With DFT (r2SCAN), we obtain for Er on Zr's site in HfZrO4 [P21] (an ordered alloy) a closest erbium–oxygen distance, charge state 0 of 2.14 angstrom and an erbium displacement from the lattice site in the 0 charge state of 0.03 angstrom.